Computed values

Crystal & System & Functional & Remark & Result \\
\hline
gaseous ZrOI & name: iodooxozirconium & ωB97M-V//ωB97X-D3(BJ) & not checked against measurements & IE_v 7.11 eV; AIE 7.06 eV \\
gaseous RuF2 & name: ruthenium difluoride & B2GP-PLYP-D3(BJ)//ωB97X-D3(BJ) & not checked against measurements & IE_v 10.59 eV; AIE 10.40 eV; vertical first electron affinity 1.92 eV; adiabatic electron affinity EA_ad 2.00 eV; anion vertical detachment energy 2.10 eV \\
gaseous MoSF2 & name: difluorosulfidomolybdenum & ωB97M-V//ωB97X-D3(BJ) & not checked against measurements & IE_v 9.43 eV; AIE 9.02 eV; vertical first electron affinity 1.90 eV; adiabatic electron affinity EA_ad 2.21 eV; anion vertical detachment energy 2.44 eV \\
gaseous TeCl(NH2) & name: amidochlorotellurium & B2GP-PLYP-D3(BJ)//ωB97X-D3(BJ) & not checked against measurements & IE_v 8.54 eV; AIE 8.31 eV; vertical first electron affinity 0.09 eV; adiabatic electron affinity EA_ad 1.50 eV; anion vertical detachment energy 3.00 eV \\
gaseous LuS & name: lutetium monosulfide & B2GP-PLYP-D3(BJ)//ωB97X-D3(BJ) & not checked against measurements & IE_v 6.86 eV; AIE 6.88 eV; vertical first electron affinity 1.73 eV; adiabatic electron affinity EA_ad 1.82 eV; anion vertical detachment energy 1.82 eV \\
gaseous OBr2 & name: oxygen dibromide & ωB97M-V//ωB97X-D3(BJ) & not checked against measurements & IE_v 10.20 eV; vertical first electron affinity 1.43 eV; adiabatic electron affinity EA_ad 2.46 eV \\
gaseous BiMe & name: methylbismuth & ωB97M-V//ωB97X-D3(BJ) & not checked against measurements & IE_v 7.45 eV; vertical first electron affinity 0.99 eV; adiabatic electron affinity EA_ad 1.07 eV; anion vertical detachment energy 1.05 eV \\
gaseous PHEt & name: ethylhydridophosphorus & ωB97M-V//ωB97X-D3(BJ) & not checked against measurements & IE_v 8.57 eV; IE_ad (rearranged cation structure) 7.81 eV; vertical first electron affinity 0.86 eV; adiabatic electron affinity EA_ad 0.98 eV; anion vertical detachment energy 0.99 eV \\
gaseous SiMe2(NHSiMe3) & name: dimethyl(trimethylsilylamido)silicon & B2GP-PLYP-D3(BJ)//ωB97X-D3(BJ) & not checked against measurements & IE_v 6.56 eV; AIE 5.38 eV; vertical first electron affinity 0.15 eV; adiabatic electron affinity EA_ad 0.93 eV; anion vertical detachment energy 1.69 eV \\
gaseous SiF3(NH3) & name: amminetrifluorosilicon & r²SCAN-D4//ωB97X-D3(BJ) & not checked against measurements & IE_v 8.24 eV; AIE 5.63 eV; vertical first electron affinity 0.49 eV; EA (adiabatic, anion made up of loosely associated fragments) 1.95 eV; vertical detachment energy (VDE) of the anion as a loosely bound fragment complex 3.20 eV \\
gaseous SiMe3(CF3) & name: trimethyl(trifluoromethyl)silane & PBE0-D3(BJ)//ωB97X-D3(BJ) & not checked against measurements & IE_v 10.81 eV; AIE 9.54 eV \\
gaseous Cu(acac)(C2H4) & name: (acetylacetonato)(ethylene)copper & r²SCAN-D4//ωB97X-D3(BJ) & not checked against measurements; an electronic state is unsure & IE_v 7.79 eV \\
gaseous ZrF4(py) & name: tetrafluoro(pyridine)zirconium & r²SCAN-D4//ωB97X-D3(BJ) & not checked against measurements & IE_v 10.45 eV; AIE (cation is a loosely bound fragment complex) 9.60 eV; vertical first electron affinity 0.53 eV; adiabatic electron affinity EA_ad 1.11 eV; anion vertical detachment energy 1.70 eV \\
gaseous InMe3 & name: trimethylindium (TMIn) & ωB97M-V//ωB97X-D3(BJ) & not checked against measurements & IE_v 9.08 eV; AIE 8.06 eV; adiabatic electron affinity EA_ad 0.21 eV; anion vertical detachment energy 0.94 eV \\
gaseous IrOCl3 & name: trichlorooxoiridium & CCSD(T)//ωB97X-D3(BJ) & not checked against measurements & IE_v 10.03 eV; AIE 10.01 eV; vertical first electron affinity 2.87 eV \\
gaseous CH2ClBr & name: bromochloromethane & CCSD(T)//ωB97X-D3(BJ) & - & IE_v 10.82 eV; AIE 10.55 eV \\
gaseous PbO & name: lead monoxide & B2GP-PLYP-D3(BJ)//ωB97X-D3(BJ) & not checked against measurements & IE_v 9.74 eV; AIE 9.38 eV; vertical first electron affinity 0.58 eV; adiabatic electron affinity EA_ad 0.71 eV; anion vertical detachment energy 0.68 eV \\
gaseous Mo(EtCp)2H2 & name: bis(ethylcyclopentadienyl)dihydridomolybdenum & B2GP-PLYP-D3(BJ)//ωB97X-D3(BJ) & not checked against measurements & IE_v 6.19 eV; AIE 6.01 eV \\
gaseous RuO2I & name: iododioxoruthenium & r²SCAN-D4//ωB97X-D3(BJ) & not checked against measurements & IE_v 9.52 eV; adiabatic electron affinity EA_ad 3.07 eV \\
gaseous TiO(OH) & name: hydroxooxotitanium & B2GP-PLYP-D3(BJ)//ωB97X-D3(BJ) & not checked against measurements & IE_v 7.38 eV; AIE 6.86 eV; vertical first electron affinity 0.96 eV \\
gaseous CoS2 & name: cobalt disulfide & r²SCAN-D4//ωB97X-D3(BJ) & not checked against measurements; a ground state's spin is unsure & IE_v 9.15 eV; IE_ad (rearranged cation structure) 7.30 eV; vertical first electron affinity 3.56 eV; adiabatic electron affinity EA_ad 3.62 eV; anion vertical detachment energy 3.64 eV \\
gaseous C6H6 & name: benzene & B2GP-PLYP-D3(BJ)//ωB97X-D3(BJ) & - & IE_v 9.35 eV; AIE 9.14 eV \\
gaseous InMe2(AsH3) & name: (arsine)dimethylindium & CCSD(T)//ωB97X-D3(BJ) & not checked against measurements & IE_v 6.18 eV; AIE 5.32 eV; vertical first electron affinity 0.70 eV; adiabatic electron affinity EA_ad 1.29 eV; anion vertical detachment energy 1.67 eV \\
gaseous Se(NH2) & name: amidoselenium & PBE0-D3(BJ)//ωB97X-D3(BJ) & not checked against measurements & IE_v 8.68 eV; AIE 8.59 eV; vertical first electron affinity 0.79 eV; adiabatic electron affinity EA_ad 1.26 eV; anion vertical detachment energy 1.56 eV \\
gaseous OCH2CF3 & name: 2,2,2-trifluoroethoxyl radical & B2GP-PLYP-D3(BJ)//ωB97X-D3(BJ) & not checked against measurements & IE_v 11.68 eV; IE_ad (rearranged cation structure) 7.80 eV; vertical first electron affinity 2.29 eV; anion vertical detachment energy 2.72 eV \\
gaseous AsCl2 & name: arsenic dichloride & B2GP-PLYP-D3(BJ)//ωB97X-D3(BJ) & not checked against measurements & IE_v 8.70 eV; AIE 8.60 eV; vertical first electron affinity 1.46 eV \\
gaseous AuCl(PH3) & name: chloro(phosphine)gold & PBE0-D3(BJ)//ωB97X-D3(BJ) & not checked against measurements & IE_v 9.49 eV; AIE 9.40 eV; vertical first electron affinity 0.36 eV \\
gaseous W(CO)2(N2) & name: dicarbonyl(dinitrogen)tungsten & ωB97M-V//ωB97X-D3(BJ) & not checked against measurements & IE_v 7.47 eV; vertical first electron affinity 1.52 eV; adiabatic electron affinity EA_ad 1.57 eV; anion vertical detachment energy 1.63 eV \\
gaseous AuMe(CNMe) & name: methyl(methyl isocyanide)gold & CCSD(T)//ωB97X-D3(BJ) & not checked against measurements & IE_v 8.63 eV; AIE 8.38 eV; adiabatic electron affinity EA_ad 0.08 eV; anion vertical detachment energy 1.01 eV \\
gaseous LaMe3 & name: trimethyllanthanum & r²SCAN-D4//ωB97X-D3(BJ) & not checked against measurements & IE_v 7.61 eV; AIE 7.09 eV; vertical first electron affinity 0.66 eV; adiabatic electron affinity EA_ad 0.70 eV; anion vertical detachment energy 0.76 eV \\
gaseous Ta(tBu)Cl4 & name: (tert-butyl)tetrachlorotantalum & PBE0-D3(BJ)//ωB97X-D3(BJ) & not checked against measurements & IE_v 9.78 eV; AIE 7.99 eV; vertical first electron affinity 1.87 eV; adiabatic electron affinity EA_ad 2.13 eV; anion vertical detachment energy 2.40 eV \\
gaseous TiCpBr2 & name: dibromo(cyclopentadienyl)titanium & B2GP-PLYP-D3(BJ)//ωB97X-D3(BJ) & not checked against measurements & IE_v 7.39 eV; AIE 7.33 eV; vertical first electron affinity 1.17 eV; adiabatic electron affinity EA_ad 1.50 eV; anion vertical detachment energy 1.75 eV \\